Calculated properties

La3Rh2In3 in C2/m; r²SCAN; V_zz at the Rh nucleus: 22.0 ×10²¹ V/m²; electric field gradient asymmetry η at the rhodium nucleus: 0.32
Sr3CaCl4F4 in #99; r²SCAN; V_zz at the Ca nucleus: 0.94 ×10²¹ V/m²; electric field gradient asymmetry η at the calcium nucleus: 0.00; Ca quadrupolar coupling constant C_Q (absolute value): 0.929 MHz; highest zero-field quadrupole resonance frequency of the Ca nuclei: 0.199 MHz
CaScFe2Si2C in #8; r²SCAN; V_zz at the Ca nucleus: -0.18 ×10²¹ V/m²; electric field gradient asymmetry η at the calcium nucleus: 0.25; Ca quadrupolar coupling constant C_Q (absolute value): 0.179 MHz; highest zero-field quadrupole resonance frequency of the Ca nuclei: 0.038 MHz; V_zz at the Sc nucleus: 1.23 ×10²¹ V/m²; electric field gradient asymmetry η at the scandium nucleus: 0.86
TaNb12Pt3 in Pmmm; r²SCAN; V_zz at the Ta nucleus: -3.48 ×10²¹ V/m²; electric field gradient asymmetry η at the tantalum nucleus: 0.92; Ta quadrupolar coupling constant C_Q (absolute value): 266 MHz; highest zero-field quadrupole resonance frequency of the Ta nuclei: 51.9 MHz
Y3ZrS6 in #148; r²SCAN; V_zz at the Y nucleus: -4.77 ×10²¹ V/m²; electric field gradient asymmetry η at the yttrium nucleus: 0.38
CuSb3(PO4)6 in #146; r²SCAN; V_zz at the Cu nucleus: -0.156 ×10²¹ V/m²; electric field gradient asymmetry η at the copper nucleus: 0.00; Cu quadrupolar coupling constant C_Q (absolute value): 0.828 MHz; highest zero-field quadrupole resonance frequency of the Cu nuclei: 0.414 MHz
Na3Sc3UTe8 in R-3m; r²SCAN+rVV10; V_zz at the Na nucleus: -0.087 ×10²¹ V/m²; electric field gradient asymmetry η at the sodium nucleus: 0.24; Na quadrupolar coupling constant C_Q (absolute value): 0.218 MHz; highest zero-field quadrupole resonance frequency of the Na nuclei: 0.110 MHz; V_zz at the Sc nucleus: -0.52 ×10²¹ V/m²; electric field gradient asymmetry η at the scandium nucleus: 0.23
La2AgC2 in #15; r²SCAN; V_zz at the La nucleus: 7.30 ×10²¹ V/m²; electric field gradient asymmetry η at the lanthanum nucleus: 0.64; La quadrupolar coupling constant C_Q (absolute value): 36.4 MHz; highest zero-field quadrupole resonance frequency of the La nuclei: 7.46 MHz; V_zz at the Ag nucleus: 5.95 ×10²¹ V/m²; electric field gradient asymmetry η at the silver nucleus: 0.50
La3NiSi2 in #62; r²SCAN; V_zz at the Ni nucleus: 7.98 ×10²¹ V/m²; electric field gradient asymmetry η at the nickel nucleus: 0.44; Ni quadrupolar coupling constant C_Q (absolute value): 31.2 MHz; highest zero-field quadrupole resonance frequency of the Ni nuclei: 16.1 MHz
MgVSi2O6 in #15; r²SCAN+U; V_zz at the Mg nucleus: 0.109 ×10²¹ V/m²; electric field gradient asymmetry η at the magnesium nucleus: 0.09; Mg quadrupolar coupling constant C_Q (absolute value): 0.525 MHz; highest zero-field quadrupole resonance frequency of the Mg nuclei: 0.157 MHz; V_zz at the V nucleus: -4.17 ×10²¹ V/m²; electric field gradient asymmetry η at the vanadium nucleus: 0.26
La5In2 in #15; r²SCAN; V_zz at the In nucleus: 6.35 ×10²¹ V/m²; electric field gradient asymmetry η at the indium nucleus: 0.97; In quadrupolar coupling constant C_Q (absolute value): 119 MHz; highest zero-field quadrupole resonance frequency of the In nuclei: 18.2 MHz
Cm6ZrO12 in #148; r²SCAN; V_zz at the Zr nucleus: 12.0 ×10²¹ V/m²; electric field gradient asymmetry η at the zirconium nucleus: 0.00; Zr quadrupolar coupling constant C_Q (absolute value): 51.2 MHz; highest zero-field quadrupole resonance frequency of the Zr nuclei: 15.4 MHz
BaAg2TeSe4 in #23; r²SCAN+rVV10; V_zz at the Ag nucleus: -12.7 ×10²¹ V/m²; electric field gradient asymmetry η at the silver nucleus: 0.47; V_zz at the Ba nucleus: -2.10 ×10²¹ V/m²; electric field gradient asymmetry η at the barium nucleus: 0.94; Ba quadrupolar coupling constant C_Q (absolute value): 12.0 MHz; highest zero-field quadrupole resonance frequency of the Ba nuclei: 6.83 MHz
Ca6TeSe5 in #12; r²SCAN+rVV10; V_zz at the Te nucleus: -0.32 ×10²¹ V/m²; electric field gradient asymmetry η at the tellurium nucleus: 0.12
NbMoB3 in #63; r²SCAN; V_zz at the Nb nucleus: 4.02 ×10²¹ V/m²; electric field gradient asymmetry η at the niobium nucleus: 0.13; Nb quadrupolar coupling constant C_Q (absolute value): 31.1 MHz; highest zero-field quadrupole resonance frequency of the Nb nuclei: 5.17 MHz; V_zz at the Mo nucleus: 4.16 ×10²¹ V/m²; electric field gradient asymmetry η at the molybdenum nucleus: 0.74
Hf2Pd2GaBi in #122; r²SCAN; V_zz at the Hf nucleus: 8.65 ×10²¹ V/m²; electric field gradient asymmetry η at the hafnium nucleus: 0.85; Hf quadrupolar coupling constant C_Q (absolute value): 705 MHz; highest zero-field quadrupole resonance frequency of the Hf nuclei: 139 MHz; V_zz at the Ga nucleus: -1.45 ×10²¹ V/m²; electric field gradient asymmetry η at the gallium nucleus: 0.00
ScRh6Ga5 in Cmmm; r²SCAN; V_zz at the Sc nucleus: -0.18 ×10²¹ V/m²; electric field gradient asymmetry η at the scandium nucleus: 0.06; Sc quadrupolar coupling constant C_Q (absolute value): 0.933 MHz; highest zero-field quadrupole resonance frequency of the Sc nuclei: 0.200 MHz
HfRhPdGa in I-4m2; r²SCAN; V_zz at the Pd nucleus: -1.61 ×10²¹ V/m²; electric field gradient asymmetry η at the palladium nucleus: 0.00; Pd quadrupolar coupling constant C_Q (absolute value): 25.7 MHz; highest zero-field quadrupole resonance frequency of the Pd nuclei: 7.71 MHz; V_zz at the Ga nucleus: 1.27 ×10²¹ V/m²; electric field gradient asymmetry η at the gallium nucleus: 0.00
MgSnSiO5 in #15; r²SCAN; V_zz at the Mg nucleus: -3.47 ×10²¹ V/m²; electric field gradient asymmetry η at the magnesium nucleus: 0.99; Mg quadrupolar coupling constant C_Q (absolute value): 16.7 MHz; highest zero-field quadrupole resonance frequency of the Mg nuclei: 4.42 MHz; V_zz at the Sn nucleus: -11.5 ×10²¹ V/m²; electric field gradient asymmetry η at the tin nucleus: 0.44
C16H20N2OS in #2; r²SCAN+rVV10; V_zz at the O nucleus: -12.7 ×10²¹ V/m²; electric field gradient asymmetry η at the oxygen nucleus: 0.70; O quadrupolar coupling constant C_Q (absolute value): 7.85 MHz; highest zero-field quadrupole resonance frequency of the O nuclei: 2.18 MHz; V_zz at the S nucleus: -20.8 ×10²¹ V/m²; electric field gradient asymmetry η at the sulfur nucleus: 0.93
C12H15ClN2O2S in #2; r²SCAN+rVV10; V_zz at the S nucleus: -23.3 ×10²¹ V/m²; electric field gradient asymmetry η at the sulfur nucleus: 0.79; S quadrupolar coupling constant C_Q (absolute value): 39.1 MHz; highest zero-field quadrupole resonance frequency of the S nuclei: 21.5 MHz; V_zz at the Cl nucleus: 33.7 ×10²¹ V/m²; electric field gradient asymmetry η at the chlorine nucleus: 0.12
TiTaB4 in #71; r²SCAN; V_zz at the Ti nucleus: 2.18 ×10²¹ V/m²; electric field gradient asymmetry η at the titanium nucleus: 0.25; Ti quadrupolar coupling constant C_Q (absolute value): 13.0 MHz; highest zero-field quadrupole resonance frequency of the Ti nuclei: 2.78 MHz; V_zz at the Ta nucleus: 7.71 ×10²¹ V/m²; electric field gradient asymmetry η at the tantalum nucleus: 0.36
SrAgAuZn in #160; r²SCAN; V_zz at the Zn nucleus: 7.13 ×10²¹ V/m²; electric field gradient asymmetry η at the zinc nucleus: 0.00; Zn quadrupolar coupling constant C_Q (absolute value): 21.0 MHz; highest zero-field quadrupole resonance frequency of the Zn nuclei: 6.31 MHz
AgWO4 in P2/c; r²SCAN; V_zz at the Ag nucleus: 12.9 ×10²¹ V/m²; electric field gradient asymmetry η at the silver nucleus: 0.15; V_zz at the W nucleus: 18.5 ×10²¹ V/m²; electric field gradient asymmetry η at the tungsten nucleus: 0.74